{"compound": "cubic cobalt disilicide (CoSi₂)", "space_group": "Fm-3m, No. 225", "system": "iridium atom occupying a silicon lattice site, element-rich limits at μi = μi(pure element) or where a vacancy formation energy reaches zero, other compounds neglected", "method": "optB86b-vdW on r²SCAN geometries", "remark": "not checked against measurements", "Ir impurity formation energy in the Co-rich limit, referenced to bulk Ir [eV]": 0.13, "Ir impurity formation energy in the Si-rich limit, referenced to bulk Ir [eV]": 0.81}
{"compound": "clean InAs(110)", "system": "reaction Sb (adatom) + As (top layer) → Sb (top layer) + As (adatom) (incorporation of an adatom), 1.57 nm² cell", "method": "r²SCAN+rVV10", "remark": "not checked against measurements", "incorporation energy (negative if favorable) [eV]": 0.32}